{"compound": "tetragonal Mg2GdLi", "space_group": "I4/mmm", "system": "in the Mg2GdAg lattice", "method": "r2SCAN", "magnetic moment per atom [Bohr magnetons per atom]": 0.00}
{"compound": "trigonal Fe3Co4Pd3", "space_group": "P3m1", "method": "PBEsol", "magnetic moment per atom [Bohr magnetons per atom]": 1.56}